Simulation summary

orthorhombic Ba3 I8 Sn1 (C222) | r2SCAN+rVV10 | number of electrons in occupied 5p states per Ba atom 6.0 | barycentre of the filled part of the Ba 5p band referenced to the valence band edge E_v -12.67 eV | number of electrons in occupied 5s states per Sn atom 2.0 | barycentre of the filled part of the Sn 5s band referenced to the valence band edge E_v -5.11 eV | number of electrons in occupied 5p states per Sn atom 1.7 | number of electrons in occupied 5p states per I atom 5.6